DFT results

Compound; System; Functional; Result
first transition state in the aqueous cleavage of the Si-N bond of Si(NH2)F2-NH2 (a cluster model of silicon nitride) by HF with H3O⁺; "3 further explicit waters, etchant at 1 mol/L, its parts already together, associative path; at this point: Si-F forms and H transfer"; B3LYP-D4/C-PCM; "Si–N distance to the leaving group 1.661 Å; absolute value of the imaginary frequency 134 cm-1; forming Si–F bond distance 2.420 Å; angle between the incoming and leaving groups at the reaction center 78 degrees"
protolytic elimination of HN(CH₃)₂ from SiH₃N(CH₃)₂ + CH₃OH to form SiH₃OCH₃ in the gas phase; -; ωB97X-D3(BJ); "reacting Si-N bond length in reactant 1 1.72 Å; Mayer bond index for the Si-N bond that reacts in the first reactant 1.11; Hirshfeld charge of Si in the first reactant 0.34 e; length of the reacting H–O bond in the second reactant 0.96 Å; Mayer bond order in reactant 2 of the H–O bond involved in the reaction 0.98"
the second transition state in the aqueous cleavage of the Si-N bond of Si(NH2)3-NHSiH3 (a cluster model of silicon nitride) by F⁻ with NH4⁺; "3 further explicit waters, etchant at 1 mol/L, its parts already together, associative path; at this point: H transfer"; B3LYP-D4/C-PCM; "Si–N distance to the leaving group 1.940 Å; absolute value of the imaginary frequency 1121 cm-1"
the fourth transition state in the aqueous cleavage of the Si-N bond of Si(NHSiH3)(NH2)2-NH2 (a cluster model of silicon nitride) by water; "3 further explicit waters, in pure water, associative path; at this point: Si-N breaks"; B3LYP-D4/C-PCM; "Si–N distance to the leaving group 2.696 Å; absolute value of the imaginary frequency 94 cm-1"
product complex of the gas-phase reaction C6H5NH2 + Si(OH)3(Si(OH)3) → SiH(OH)3 + Si(OH)3(NHC6H5); "singlet; second reactant: a molecular model of an oxygen vacancy, which is an Si-Si bond; surface modeled: silica"; ωB97X-D3(BJ); "Si–N distance (bond formed in the reaction) 1.72 Å; silicon-nitrogen bond order from Mayer analysis for the bond that the reaction forms 1.10"
fourth transition state in the aqueous cleavage of the Si-N bond of Si(NH2)3-N(SiH3)2 (a cluster model of silicon nitride) by water (helped by H2PO4⁻); "3 further explicit waters, etchant at 1 mol/L, associative path; at this point: Si-N breaks"; B3LYP-D4/C-PCM; "Si–N distance to the leaving group 2.384 Å; absolute value of the imaginary frequency 134 cm-1"
the second transition state in the aqueous cleavage of the Si-N bond of Si(OH)3-NHSiH3 (a cluster model of silicon nitride) by F⁻ with NH4⁺; "3 further explicit waters, etchant at 1 mol/L, its parts already together, associative path; at this point: H transfer"; B3LYP-D4/C-PCM; "Si–N distance to the leaving group 1.865 Å; absolute value of the imaginary frequency 1059 cm-1"
fourth intermediate in the aqueous cleavage of the Si-N bond of SiF3-NHSiH3 (a cluster model of silicon nitride) by water (helped by H3PO4); "3 further explicit waters, etchant at 1 mol/L, associative path; at this point: adduct"; B3LYP-D4/C-PCM; Si–N distance to the leaving group 1.952 Å
second transition state of the Si-N bond-breaking wet-etch reaction of Si(NH₂)₂(OH)-NH₂ (SiN_x cluster model) with aqueous HF₂⁻; "3 further explicit waters, etchant at 1 mol/L, associative path; at this point: Si-N breaks"; B3LYP-D4/C-PCM; "Si–N distance to the leaving group 2.916 Å; absolute value of the imaginary frequency 80 cm-1"
third transition state in the aqueous cleavage of the Si-N bond of SiF3-N(SiH3)2 (a cluster model of silicon nitride) by F⁻; "3 further explicit waters, etchant at 1 mol/L, associative path; at this point: 3 H transfers"; B3LYP-D4/C-PCM; "Si–N distance to the leaving group 1.925 Å; absolute value of the imaginary frequency 678 cm-1"
third intermediate in the aqueous cleavage of the Si-N bond of Si(NH2)3-NHSiH3 (a cluster model of silicon nitride) by water (helped by F⁻); "3 further explicit waters, etchant at 1 mol/L, associative path; at this point: adduct"; B3LYP-D4/C-PCM; "Si–N distance to the leaving group 2.054 Å; Si–O bond distance (new bond) 1.612 Å; ∠(new ligand–central atom–leaving group) 94 degrees"
the second transition state in the aqueous cleavage of the Si-N bond of Si(NH2)3-N(SiH3)2 (a cluster model of silicon nitride) by water (helped by H2SO4); "3 further explicit waters, etchant at 1 mol/L, its parts already together, associative path; at this point: H transfer"; B3LYP-D4/C-PCM; "Si–N distance to the leaving group 1.742 Å; absolute value of the imaginary frequency 682 cm-1"
the second transition state in the aqueous cleavage of the Si-N bond of Si(NH2)2(OH)-NHSiH3 (a cluster model of silicon nitride) by H2SO4; "3 further explicit waters, etchant at 1 mol/L, its parts already together, associative path; at this point: Si-O forms"; B3LYP-D4/C-PCM; "Si–N distance to the leaving group 1.713 Å; absolute value of the imaginary frequency 76 cm-1; forming Si–O bond distance 3.149 Å; angle between the incoming and leaving groups at the reaction center 168 degrees"
intermediate in the aqueous cleavage of the Si-N bond of Si(OH)3-NHSi(OH)3 (a cluster model of silicon nitride) by water (helped by H3PO4); "3 further explicit waters, etchant at 1 mol/L, associative path; at this point: adduct"; B3LYP-D4/C-PCM; Si–N distance to the leaving group 1.994 Å
the first transition state in the aqueous cleavage of the Si-N bond of Si(NH2)2(OH)-N(SiH3)2 (a cluster model of silicon nitride) by H3PO4; "3 further explicit waters, etchant at 1 mol/L, associative path; at this point: Si-O forms"; B3LYP-D4/C-PCM; "Si–N distance to the leaving group 1.717 Å; absolute value of the imaginary frequency 57 cm-1; forming Si–O bond distance 2.569 Å; angle between the incoming and leaving groups at the reaction center 83 degrees"
intermediate minimum on the reaction profile for Si–N scission by HF₂⁻ in the water-solvated SiCN model cluster Si(CH₂SiH₃)(OH)₂-NHSiH₃; "3 further explicit waters, etchant at 1 mol/L, associative path; at this point: adduct"; B3LYP-D4/C-PCM; "Si–N distance to the leaving group 2.015 Å; Si–F bond distance (new bond) 1.723 Å; ∠(new ligand–central atom–leaving group) 174 degrees"
second intermediate in the aqueous cleavage of the Si-N bond of Si(NHSiH3)2(OH)-NHSiH3 (a cluster model of silicon nitride) by F⁻; "3 further explicit waters, etchant at 1 mol/L, associative path; at this point: adduct"; B3LYP-D4/C-PCM; "Si–N distance to the leaving group 1.978 Å; Si–F bond distance (new bond) 1.746 Å; ∠(new ligand–central atom–leaving group) 178 degrees"
the eighth transition state in the aqueous cleavage of the Si-N bond of Si(NH2)2F-NHSiH3 (a cluster model of silicon nitride) by NH2OH (by its O); "3 further explicit waters, etchant at 1 mol/L, associative path; at this point: Si-N breaks"; B3LYP-D4/C-PCM; "Si–N distance to the leaving group 2.653 Å; absolute value of the imaginary frequency 86 cm-1"
the third transition state in the aqueous cleavage of the Si-N bond of Si(NH2)3-NHSiH3 (a cluster model of silicon nitride) by H2F3⁻; "3 further explicit waters, etchant at 1 mol/L, associative path; at this point: Si-N breaks"; B3LYP-D4/C-PCM; "Si–N distance to the leaving group 2.812 Å; absolute value of the imaginary frequency 99 cm-1"
third transition state in the aqueous cleavage of the Si-N bond of Si(NHSiH3)2(NH2)-NHSiH3 (a cluster model of silicon nitride) by F⁻; "3 further explicit waters, etchant at 1 mol/L, associative path; at this point: Si-N breaks"; B3LYP-D4/C-PCM; "Si–N distance to the leaving group 2.580 Å; absolute value of the imaginary frequency 106 cm-1"
fourth transition state in the aqueous cleavage of the Si-N bond of Si(NH2)F2-N(SiH3)2 (a cluster model of silicon nitride) by OH⁻; "3 further explicit waters, etchant at 1 mol/L, associative path; at this point: H transfer"; B3LYP-D4/C-PCM; "Si–N distance to the leaving group 1.998 Å; absolute value of the imaginary frequency 700 cm-1"
fourth transition state in the aqueous cleavage of the Si-N bond of Si(NH2)F2-N(SiH3)2 (a cluster model of silicon nitride) by acid hydrolysis with H3O⁺; "3 further explicit waters, etchant at 1 mol/L, associative path; at this point: Si-N breaks"; B3LYP-D4/C-PCM; "Si–N distance to the leaving group 2.685 Å; absolute value of the imaginary frequency 80 cm-1"
third transition state in the aqueous cleavage of the Si-N bond of Si(NH2)2F-NHSiH3 (a cluster model of silicon nitride) by two HF; "3 further explicit waters, etchant at 1 mol/L, its parts already together, associative path; at this point: Si-F forms"; B3LYP-D4/C-PCM; "Si–N distance to the leaving group 1.710 Å; absolute value of the imaginary frequency 93 cm-1; forming Si–F bond distance 2.716 Å; angle between the incoming and leaving groups at the reaction center 178 degrees"
the first intermediate in the aqueous cleavage of the Si-N bond of Si(NH2)2(OH)-NHSiH3 (a cluster model of silicon nitride) by OH⁻; "3 further explicit waters, etchant at 1 mol/L, associative path; at this point: adduct"; B3LYP-D4/C-PCM; Si–N distance to the leaving group 1.763 Å